Calculated properties

Sn3SSe5 (R3) | LAK | directionally averaged hole effective mass (harmonic mean): 0.627 m_0